Relaxed structures from a DFT study of these cases:
- Cu on Si's site with added H near the interface of SiO2 on Si(001)
- Cu on Si's site near the interface of SiO2 on Si(001)

They can include metastable forms and reference structures, such as a clean host or a free molecule. Learned potentials proposed many of the starting structures, and made any amorphous part.

A periodic cell (CuH7O86Si165), relaxed in r2SCAN:
259
Lattice="12.1738 0 0 0 12.1738 0 -0.3008 0.1299 29.8115" pbc="T T T"
O 0.978 8.336 0.007
O 5.985 6.08 0.11
Si 9.373 11.258 0.113
O 3.826 1.396 0.216
Si 2.474 8.958 0.41
Si 2.276 0.931 0.541
O 10.433 10.099 0.483
Si 4.496 5.56 0.645
Si 11.739 7.686 0.636
Si 7.128 10.574 0.633
Si 5.304 1.931 0.703
Si 11.923 3.919 0.732
Si 7.474 6.626 0.677
Si 9.575 3.294 0.895
O 9.889 0.315 1.014
Si 2.335 10.991 1.686
Si 3.532 7.349 1.83
Si 6.128 0.089 1.929
Si 1.131 2.444 1.948
Si 7.219 8.599 1.939
Si 10.921 9.441 1.927
Si 8.429 4.976 2.038
Si 12.117 5.877 1.986
Si 4.836 3.745 2.077
Si 9.675 1.405 2.22
Si 4.186 11.571 3.15
Si 5.34 8.019 3.247
Si 0.527 10.426 3.169
Si 2.931 3.151 3.318
Si 1.778 6.65 3.265
Si 9.055 9.108 3.339
Si 7.818 0.701 3.438
Si 11.598 1.791 3.447
Si 6.66 4.295 3.414
Si 10.263 5.565 3.389
Si 1.137 8.559 4.548
Si 3.556 1.232 4.565
Si 6.008 6.187 4.649
Si 4.763 9.816 4.632
Si 10.896 3.686 4.692
Si 2.377 4.927 4.728
Si 8.457 10.979 4.68
Si -0.037 12.121 4.726
Si 7.221 2.495 4.793
Si 9.668 7.355 4.763
Si 1.788 0.622 6.021
Si 5.342 1.852 6.019
Si 4.215 5.538 6.045
Si 11.535 7.983 6.027
Si 2.941 9.168 5.977
Si 6.604 10.384 6.012
Si 9.09 3.077 6.078
Si 0.533 4.317 6.053
Si 7.82 6.744 6.064
Si 10.276 11.577 6.061
Si 5.998 0.043 7.375
Si 9.689 1.251 7.423
Si 1.152 2.466 7.376
Si 4.784 3.686 7.391
Si 8.461 4.906 7.409
Si -0.062 6.147 7.399
Si 3.578 7.363 7.381
Si 7.214 8.572 7.405
Si 10.889 9.77 7.424
Si 2.365 10.979 7.382
Si 7.829 0.65 8.741
Si 6.636 4.264 8.739
Si 4.182 11.599 8.736
Si 11.517 1.891 8.777
Si 2.96 3.083 8.752
Si 10.289 5.536 8.768
Si 1.765 6.736 8.754
Si 5.403 7.944 8.765
Si 9.044 9.163 8.771
Si 0.537 10.415 8.763
Si -0.065 0.071 10.135
Si 3.565 1.251 10.107
Si 7.248 2.467 10.126
Si 2.381 4.908 10.121
Si 6.038 6.082 10.098
Si 9.627 7.325 10.134
Si 1.132 8.565 10.087
Si 4.804 9.792 10.09
Si 8.433 11.007 10.108
Si 10.931 3.738 10.159
Si 2.975 9.155 11.411
Si 1.75 0.672 11.512
Si 5.403 1.841 11.455
Si 9.079 3.122 11.485
Si 4.245 5.438 11.465
Si 7.822 6.68 11.525
Si 11.465 7.974 11.451
Si 6.605 10.392 11.472
Si 10.247 11.657 11.458
Si 0.609 4.358 11.566
Si 3.602 7.298 12.713
Si 9.68 1.314 12.841
H 2.017 6.917 12.825
Si 7.13 8.528 12.804
Si 10.788 9.797 12.762
Si 2.307 10.937 12.783
Si 5.988 12.214 12.837
Si 1.21 2.506 12.937
Si 4.812 3.611 12.876
Si 8.462 4.873 12.94
Si -0.055 6.241 12.875
Si 8.952 9.189 14.126
Si 0.455 10.304 14.111
Si 4.129 11.512 14.132
Si 7.821 0.744 14.167
Si 11.497 1.919 14.23
Si 10.368 5.553 14.246
Si 5.31 7.918 14.221
Si 6.593 4.206 14.298
Si 3.073 2.998 14.358
Cu 1.766 6.618 14.361
Si 8.335 11.052 15.435
Si -0.133 12.152 15.434
Si 5.959 6.113 15.53
Si 9.7 7.431 15.476
Si 0.927 8.443 15.489
Si 3.583 1.04 15.64
Si 2.589 4.903 15.648
Si 4.72 9.745 15.563
Si 10.96 3.735 15.66
Si 7.159 2.375 15.771
Si 7.927 6.582 16.679
Si 10.233 11.447 16.741
Si 2.745 9.247 16.783
Si 6.408 10.899 16.787
Si 1.752 12.215 16.82
Si 8.914 3.549 16.897
Si 0.752 4.321 16.948
Si 11.238 8.512 16.938
Si 5.529 1.023 17.01
O 8.305 5.057 17.137
Si 4.362 5.465 17.118
O 10.671 9.985 17.339
O 2.219 10.712 17.288
O 0.436 5.763 17.642
H 9.964 0.198 17.875
H 4.972 4.324 17.866
O 7.795 7.581 17.96
O 3.012 8.315 18.115
O 1.297 0.706 18.236
O 1.008 3.303 18.209
O 6.887 10.142 18.175
O 9.248 3.101 18.439
O 11.355 7.842 18.421
Si 4.128 7.256 18.668
Si 6.991 8.665 18.84
Si 11.728 6.339 18.857
O 10.381 5.47 19.001
O 5.48 8.111 18.98
Si 1.582 2.06 19.058
Si 4.603 1.336 19.21
O 3.194 2.182 19.249
Si 9.683 4.149 19.608
O 4.323 12.009 19.809
O 5.621 2.126 20.196
O 0.427 6.327 20.199
O 3.702 6.714 20.165
O 7.795 8.812 20.232
O 8.405 4.637 20.444
O 0.789 1.948 20.468
O 10.772 3.414 20.513
H 2.129 11 20.601
O 6.069 5.732 20.802
O 10.588 0.867 21.147
O 8.004 1.479 21.081
H 2.417 7.952 21.129
O 8.703 11.147 21.124
Si 3.459 11.388 21.061
Si 11.541 2.188 21.197
Si 4.705 6.36 21.41
Si 6.552 2.032 21.514
Si 7.269 4.928 21.528
Si 8.111 9.702 21.546
Si 9.105 0.44 21.652
Si 0.545 6.935 21.684
O 4.208 10.101 21.695
O 1.726 8.03 21.795
O 6.72 3.522 22.122
O 11.325 7.644 22.072
O 3.348 0.358 22.206
O 5.069 7.705 22.218
O 4.014 5.244 22.349
O 6.723 9.833 22.353
O 9.2 9.037 22.517
O 5.867 1.074 22.64
Si 5.234 9.265 22.608
O 11.779 2.643 22.733
O 0.783 5.663 22.657
O 7.778 5.841 22.769
Si 4.341 1.135 23.212
O 3.904 2.684 23.183
O 9.977 4.58 23.207
Si 10.392 8.239 23.231
O 9.02 0.524 23.269
Si 3.882 4.229 23.602
Si 11 3.509 23.857
Si 8.956 5.654 23.863
O 9.733 7.045 24.115
Si 1.077 5.296 24.194
O 11.287 9.153 24.233
O 4.971 9.432 24.207
O 2.461 4.495 24.312
O 11.293 0.239 24.466
Si 9.841 0.933 24.591
O 4.25 0.446 24.683
O 10.084 2.522 24.748
O 5.049 4.503 24.699
O -0.091 4.312 24.751
O 1.138 6.66 25.043
O 1.696 11.997 24.964
O 4.81 7.049 25.137
O 8.387 5.112 25.267
Si 5.434 8.505 25.458
O 7.061 8.495 25.606
Si 0.22 12.162 25.609
Si 11.18 9.383 25.842
Si 3.089 12.276 25.759
O 9.056 0.445 25.894
Si 4.95 5.619 25.87
O 9.587 9.434 26.103
O -0.242 10.756 26.307
Si 1.117 7.376 26.488
O 2.261 8.522 26.509
O 0.316 1.323 26.567
O 11.864 8.139 26.645
Si 8.071 9.267 26.621
O 2.914 1.397 26.728
Si 7.754 5.076 26.745
O 3.312 11.006 26.729
O 3.678 5.261 26.78
O 6.284 5.747 26.762
O 7.451 10.752 26.823
O 4.82 8.97 26.888
O 7.465 3.553 27.185
Si 8.276 12.096 27.185
Si 3.325 9.481 27.258
Si 1.563 1.931 27.455
O 1.756 3.552 27.62
O 1.383 6.212 27.605
O 7.271 1.036 27.766
Si 2.478 5.011 27.821
O 8.739 5.877 27.76
O 8.17 8.473 28.025
Si 7.292 2.519 28.406
O 9.328 11.732 28.359
Si 8.745 7.155 28.791
O 3.026 9.39 28.849
O 1.281 1.212 28.884
H -0.152 4.289 29.135
O 5.901 2.622 29.247
H 6.037 10.486 29.204
O 8.57 2.801 29.35
O 3.163 5.158 29.287
O 10.274 7.429 29.325

A periodic cell (CuH7O86Si165), relaxed in r2SCAN:
259
Lattice="12.1738 0 0 0 12.1738 0 -0.3008 0.1299 29.8115" pbc="T T T"
O 5.978 6.07 0.098
Si 9.362 11.249 0.105
O 3.813 1.39 0.204
Si 2.468 8.947 0.401
Si 2.263 0.925 0.531
O 10.418 10.086 0.47
Si 4.492 5.551 0.638
Si 11.733 7.677 0.628
Si 7.117 10.565 0.621
Si 5.292 1.922 0.691
Si 11.91 3.911 0.722
Si 7.466 6.616 0.669
Si 9.563 3.284 0.885
O 9.883 0.303 1.007
Si 2.323 10.983 1.671
Si 3.522 7.338 1.821
Si 6.115 0.079 1.914
Si 1.118 2.436 1.938
Si 7.206 8.589 1.926
Si 10.909 9.432 1.916
Si 8.416 4.963 2.031
Si 12.105 5.868 1.978
Si 4.827 3.735 2.067
Si 9.664 1.395 2.21
Si 4.172 11.562 3.135
Si 5.328 8.009 3.237
Si 0.515 10.418 3.154
Si 2.92 3.144 3.306
Si 1.766 6.641 3.255
Si 9.04 9.095 3.325
Si 7.805 0.69 3.423
Si 11.585 1.784 3.438
Si 6.647 4.282 3.408
Si 10.249 5.556 3.382
Si 3.545 1.223 4.55
Si 1.123 8.551 4.536
Si 5.992 6.177 4.638
Si 4.746 9.807 4.618
Si 10.878 3.677 4.685
Si 2.364 4.918 4.717
Si 8.437 10.965 4.663
Si 12.122 12.111 4.711
Si 7.206 2.477 4.784
Si 9.65 7.345 4.755
Si 1.777 0.613 6.002
Si 5.329 1.832 6.013
Si 0.519 4.307 6.041
Si 4.2 5.526 6.035
Si 11.519 7.976 6.013
Si 2.927 9.158 5.965
Si 6.583 10.376 6
Si 10.256 11.563 6.038
Si 9.069 3.068 6.07
Si 7.798 6.737 6.055
Si 9.668 1.23 7.401
Si 1.139 2.452 7.356
Si 4.774 3.67 7.375
Si 8.432 4.898 7.4
Si 12.096 6.139 7.383
Si 3.561 7.353 7.37
Si 7.186 8.567 7.394
Si 10.87 9.765 7.408
Si 2.354 10.975 7.366
Si 5.973 12.195 7.379
Si 7.811 0.643 8.73
Si 11.496 1.868 8.744
Si 2.953 3.06 8.728
Si 6.606 4.265 8.743
Si 10.265 5.527 8.743
Si 1.748 6.725 8.739
Si 9.018 9.161 8.748
Si 0.524 10.417 8.738
Si 5.379 7.936 8.766
Si 4.158 11.566 8.751
Si -0.075 0.066 10.122
Si 3.55 1.235 10.103
Si 7.233 2.465 10.116
Si 10.911 3.711 10.109
Si 2.378 4.882 10.086
Si 5.995 6.081 10.113
Si 9.597 7.322 10.1
Si 1.108 8.569 10.056
Si 4.751 9.749 10.124
Si 8.41 11 10.096
Si 5.39 1.844 11.448
Si 11.434 7.974 11.388
Si 10.233 11.655 11.439
Si 1.738 0.659 11.517
Si 9.073 3.124 11.462
Si 0.586 4.32 11.482
Si 4.188 5.457 11.49
Si 7.805 6.68 11.509
Si 2.915 9.077 11.457
Si 6.58 10.381 11.461
Si 0.055 6.247 12.725
Si 10.774 9.788 12.733
Si 9.68 1.321 12.821
Si 3.373 7.197 12.822
Si 7.107 8.524 12.796
Si 2.292 10.908 12.786
Si 5.984 12.216 12.822
Si 1.211 2.517 12.919
Si 4.817 3.627 12.864
Si 8.505 4.892 12.922
Si 8.939 9.199 14.103
Si 0.419 10.309 14.107
Si 4.12 11.538 14.121
Si 7.821 0.76 14.151
Si 11.498 1.934 14.216
Si 10.47 5.594 14.171
Si 5.248 7.89 14.157
Si 6.614 4.232 14.276
Cu 1.693 6.587 14.293
Si 3.072 3.046 14.354
Si 9.747 7.455 15.434
Si 0.659 8.32 15.396
Si 8.378 11.078 15.418
Si -0.134 12.165 15.426
Si 5.98 6.146 15.51
Si 4.852 9.788 15.513
Si 3.599 1.078 15.628
Si 10.983 3.775 15.626
Si 2.602 4.962 15.658
Si 7.179 2.404 15.75
H 2.185 8.525 15.94
Si 7.965 6.608 16.635
Si 1.757 0.096 16.789
Si 6.481 10.945 16.789
Si 10.242 11.491 16.756
Si 8.94 3.584 16.869
Si 0.755 4.36 16.948
Si 3.038 9.418 16.918
Si 5.551 1.053 17.002
Si 11.181 8.561 17.015
O 8.328 5.089 17.122
Si 4.39 5.502 17.113
O 2.203 10.743 17.264
O 10.635 10.037 17.419
O 0.406 5.792 17.652
H 9.955 0.275 17.856
H 4.991 4.367 17.878
O 7.862 7.638 17.898
O 1.301 0.742 18.212
O 1.028 3.343 18.213
O 3.137 8.428 18.201
O 6.902 10.163 18.185
O 9.273 3.12 18.408
O 11.312 7.861 18.476
Si 4.203 7.27 18.696
Si 7.064 8.68 18.827
Si 11.713 6.353 18.883
Si 1.594 2.089 19.049
O 10.368 5.489 19.039
O 5.576 8.079 19.017
Si 4.612 1.342 19.204
O 3.207 2.194 19.242
Si 9.685 4.144 19.605
O 4.318 12.008 19.787
O 5.625 2.117 20.206
O 0.443 6.339 20.203
O 3.731 6.72 20.172
O 7.886 8.812 20.207
O 8.396 4.597 20.44
O 0.803 1.958 20.459
O 10.778 3.409 20.503
H 2.141 10.989 20.597
O 6.075 5.707 20.814
O 10.604 0.868 21.144
O 8.012 1.47 21.074
H 2.437 7.951 21.149
O 8.734 11.146 21.118
Si 3.472 11.382 21.052
Si 11.554 2.19 21.192
Si 4.72 6.348 21.424
Si 6.562 2.018 21.521
Si 7.277 4.907 21.537
Si 8.15 9.699 21.535
Si 9.122 0.44 21.647
Si 0.56 6.932 21.695
O 4.228 10.093 21.675
O 1.745 8.022 21.815
O 6.729 3.504 22.141
O 11.34 7.643 22.079
O 3.363 0.349 22.198
O 5.088 7.695 22.224
O 6.742 9.818 22.309
O 4.011 5.238 22.353
O 9.22 9.043 22.531
O 5.878 1.056 22.642
Si 5.256 9.26 22.592
O 11.792 2.644 22.727
O 0.791 5.653 22.659
O 7.793 5.831 22.764
Si 4.351 1.124 23.211
O 3.916 2.674 23.18
O 9.988 4.574 23.205
Si 10.408 8.235 23.241
O 9.026 0.524 23.262
Si 3.886 4.218 23.604
Si 11.009 3.502 23.856
Si 8.967 5.647 23.864
O 9.743 7.038 24.116
Si 1.084 5.287 24.197
O 11.303 9.147 24.241
O 4.999 9.437 24.19
O 2.463 4.479 24.313
O 11.295 0.226 24.461
Si 9.846 0.925 24.587
O 4.253 0.435 24.68
O 10.094 2.514 24.744
O 5.052 4.501 24.698
O -0.086 4.305 24.754
O 1.142 6.652 25.042
O 1.7 11.988 24.958
O 4.814 7.05 25.123
O 8.392 5.104 25.264
Si 5.444 8.504 25.445
O 7.071 8.487 25.596
Si 0.224 12.157 25.605
Si 11.188 9.38 25.849
Si 3.09 12.269 25.757
O 9.056 0.44 25.887
Si 4.952 5.623 25.864
O 9.594 9.428 26.103
O -0.237 10.755 26.312
Si 1.123 7.372 26.486
O 2.268 8.515 26.497
O 0.318 1.324 26.552
O 11.871 8.136 26.65
Si 8.075 9.26 26.616
O 2.915 1.392 26.722
Si 7.752 5.071 26.74
O 3.312 11 26.728
O 3.678 5.269 26.773
O 6.288 5.752 26.753
O 7.451 10.745 26.811
O 4.826 8.971 26.873
O 7.453 3.549 27.176
Si 8.271 12.09 27.176
Si 3.33 9.473 27.251
Si 1.562 1.929 27.446
O 1.757 3.55 27.605
O 1.385 6.208 27.603
O 7.262 1.03 27.749
Si 2.48 5.007 27.814
O 8.739 5.867 27.756
O 8.168 8.464 28.018
Si 7.28 2.512 28.395
O 9.321 11.728 28.352
Si 8.741 7.146 28.787
O 3.027 9.375 28.84
O 1.271 1.211 28.872
H -0.164 4.283 29.125
O 5.888 2.612 29.233
H 6.03 10.479 29.188
O 8.558 2.791 29.339
O 3.162 5.145 29.279
O 10.271 7.42 29.316
O 0.672 8.456 29.808
